Simulation summary

## In6Ga2Se5S3, 2D form
GGA-PBE results
mh* (harmonic average over directions): 4.279 mₑ
enthalpy of mixing from the two-dimensional end members In8Se5S3 and Ga8Se5S3 of the same structure type: 11.62 meV per atom

## Ba4ZnCd3O4Se4 [Pm]
r²SCAN results
mh* (harmonic average over directions): 0.488 mₑ

## AlF3 [Pm-3m]
GGA-PBEsol results
remark: doubtful
mh* (harmonic average over directions): 2.220 mₑ

## CdZn3Se2Te2 [Cmm2]
GGA-PBE results
mh* (harmonic average over directions): 0.175 mₑ
G_Hill: 21.10 GPa
E_VRH: 55.01 GPa
polycrystalline Poisson's ratio ν (Hill average): 0.303
vL (polycrystal): 3.740 km s⁻¹
vt (polycrystal): 1.986 km s⁻¹

## In3Al2As4Sb [Cm]
GGA-PBEsol results
mh* (harmonic average over directions): 0.067 mₑ
G_Hill: 29.41 GPa
E_VRH: 75.74 GPa
polycrystalline Poisson's ratio ν (Hill average): 0.288
empirical Vickers hardness estimate: 4.441 GPa

## HfZrGe2O8 [I-4m2]
GGA-PBEsol results
mh* (harmonic average over directions): 2.357 mₑ

## Hf4Sn2SiGeO16 [P-4m2]
mBJ results
mh* (harmonic average over directions): 1.775 mₑ

## Ag2PbSiS4 [Aem2]
GGA-PBEsol results
remark: doubtful: the gap is so narrow that the bands may be inverted
mh* (harmonic average over directions): 0.728 mₑ

## InGa4As4P [I-4]
GGA-PBE results
mh* (harmonic average over directions): 0.093 mₑ

## Sn3GeS8 [P2/m], 2D form, thickness 1 layer
r²SCAN+D3(BJ) results
mh* (harmonic average over directions): 0.432 mₑ

## BaSrZrTiO6 [F-43m]
GGA-PBEsol results
mh* (harmonic average over directions): 1.223 mₑ

## Mg3Si2GeN3P3 [P31m]
GGA-PBEsol results
mh* (harmonic average over directions): 0.385 mₑ
G_Hill: 42.68 GPa
E_VRH: 110.1 GPa
maximum zone-centre phonon frequency ω_max of the modelled cell: 908.0 cm^-1
polycrystalline Poisson's ratio ν (Hill average): 0.290
vL (polycrystal): 7.045 km s⁻¹

## CdCl2-type MgCl2
PBE+D3(BJ) results
mh* (harmonic average over directions): 1.234 mₑ

## PtS2 [P-3m1], 2D form, 3 monolayers
rev-vdW-DF2 results
mh* (harmonic average over directions): 1.088 mₑ

## SrPbZrTiO6 [I-4]
GGA-PBE results
remark: doubtful
mh* (harmonic average over directions): 1.291 mₑ

## Al4AsPSb2 [Pm]
PW91 results
mh* (harmonic average over directions): 0.335 mₑ
alloy formation enthalpy from the Pmn21 parent compounds Al2AsSb and Al2PSb: 1.689 meV per atom

## AlGaIn2O6 [R3]
GGA-PBEsol results
mh* (harmonic average over directions): 1.681 mₑ
maximum zone-centre phonon frequency ω_max of the modelled cell: 654.9 cm^-1
alloy formation enthalpy from the R3c parent compounds AlInO3 and GaInO3: 3.777 meV per atom

## La4HfTi3O14 [R-3m]
GGA-PBEsol results
mh* (harmonic average over directions): 0.664 mₑ
alloy formation enthalpy from the Fd-3m parent compounds La2Hf2O7 and La2Ti2O7: 2.433 meV per atom

## YInSSe2 [R3m]
PBE+D3(BJ) results
mh* (harmonic average over directions): 0.626 mₑ

## ZnPS3 [C2/m]
PBEsol+D3 results
mh* (harmonic average over directions): 0.630 mₑ

## GaF3 [Pm-3m]
PBE+D3(BJ) results
remark: doubtful
mh* (harmonic average over directions): 3.034 mₑ

## SrPbHfTiO6 [I-4]
mBJ results
remark: doubtful
mh* (harmonic average over directions): 1.237 mₑ

## ZrSn2GeO8 [I-4]
LDA results
mh* (harmonic average over directions): 2.801 mₑ

## 2H-WSSe
r²SCAN+rVV10 results
mh* (harmonic average over directions): 0.730 mₑ

## NaLiSrGeS4 [I-4]
GGA-PBEsol results
mh* (harmonic average over directions): 1.276 mₑ
G_Hill: 16.81 GPa
E_VRH: 44.20 GPa
maximum zone-centre phonon frequency ω_max of the modelled cell: 414.4 cm^-1
vL (polycrystal): 4.517 km s⁻¹

## InGaSSe [R3m]
PBE+D3(BJ) results
mh* (harmonic average over directions): 0.281 mₑ

## In3Al2As4P [Imm2]
GGA-PBE results
mh* (harmonic average over directions): 0.096 mₑ
alloy formation enthalpy from the Imm2 parent compounds In3Al2As5 and In3Al2P5: 7.225 meV per atom

## Y4Ti3SnO14 [R-3m]
TPSS results
remark: doubtful
mh* (harmonic average over directions): 1.135 mₑ

## Sc3AlIn2N6 [Cm]
GGA-PBEsol results
remark: doubtful
mh* (harmonic average over directions): 0.483 mₑ

## Sn2TiSiO8 [Immm]
GGA-PBE results
mh* (harmonic average over directions): 1.633 mₑ
G_Hill: 103.1 GPa
E_VRH: 263.8 GPa
maximum zone-centre phonon frequency ω_max of the modelled cell: 778.1 cm^-1
alloy formation enthalpy from the Cmmm parent compounds SnSiO4 and SnTiO4: 15.51 meV per atom
polycrystalline Poisson's ratio ν (Hill average): 0.280

## In2Al5GaAs8 [Imm2]
vdW-DF-C09 results
mh* (harmonic average over directions): 0.165 mₑ

## ScAlBr4Cl2 [P-1]
GGA-PBE results
mh* (harmonic average over directions): 0.802 mₑ
alloy formation enthalpy from the R-3 parent compounds ScAlCl6 and ScAlBr6: 7.698 meV per atom